Calculated properties

We ran DFT (r2SCAN) on monoclinic SiB5C [C2/m] and found that its energy of formation is 0.00 eV/atom.

When HfFe3Ag2As4 [P4/nmm] is calculated with r²SCAN+rVV10 (remark: the magnetic order is undecided), the largest atomic moment is 2.85 μB, the magnetisation is 0.00 T, the size of the spin polarisation at Fermi level is 0.00 % and the lead of parallel spins over the best other order is -1 meV per magnetic atom.

We ran r²SCAN+rVV10 on triclinic chromium tin phosphide CrSn3P4 [P1] and found that its energy of formation is -0.15 eV/atom.

When triclinic lanthanum yttrium chromium oxide LaYCrO6 [P1] is calculated with DFT (r2SCAN), the energy of formation is -3.00 eV/atom.

We ran DFT (r2SCAN) on tetragonal Be6AsP3 [I41md] and found that its shear modulus is 73 GPa and its Young's modulus is 174 GPa.

When tetragonal titanium aluminum antimonide Ti5AlSb2 [I4/mcm] is calculated with DFT (r2SCAN), the density is 5.95 g/cm³, the energy above competing phases is -33 meV/atom, the cohesive energy is 4.58 eV/atom and the states at Fermi level is 0.69 per eV per atom.

We ran hybrid DFT (HSE06) on monoclinic iron gallium oxide Fe3GaO6 [C2/c] and found that its calculated band gap is 2.70 eV.

We ran DFT (r2SCAN) on monoclinic intermetallic WRuIr2Pt [C2/m] and found that its energy of formation is -0.28 eV/atom.

We ran DFT (r2SCAN) on NbPdZn2 [P4mm] and found that its net moment is 0.00 μB/atom.

When rhombohedral AgSbS2 [R-3m] is calculated with DFT (r2SCAN), the density is 5.73 g/cm³, the energy above competing phases is 70 meV/atom and the cohesive energy is 3.02 eV/atom. When AgSbS2 (miargyrite, C2/c) is measured, the density is 5.29 g/cm³ (calculated from X-ray cell).

When orthorhombic strontium hafnium tin sulfide SrHfSnS5 [Imma] is calculated with DFT (r2SCAN), the net moment is 0.00 μB/atom.

When SnGe2 [P-1] is calculated with DFT (r2SCAN), the volume is 26.7 Å³/atom.

When Ir2PdGe [P21/m] is calculated with DFT (r2SCAN), the net moment is 0.00 μB/atom.

When orthorhombic Li4SbN3 [Ibca] is calculated with DFT (r2SCAN), the energy of formation is -0.45 eV/atom.

When triclinic yttrium platinum telluride Y2Pt2Te5 [P-1] is calculated with r²SCAN+rVV10, the energy of formation is -1.03 eV/atom.

We ran r²SCAN+DMFT at 600 K on tetragonal strontium molybdenum oxide Sr4Mo3O10 [I4/mmm] and found that its magnetic ions' share of the states at the poorer edge of the gap by DMFT, taken as 0 if there is no gap or a wide band sets it is 0.00 %.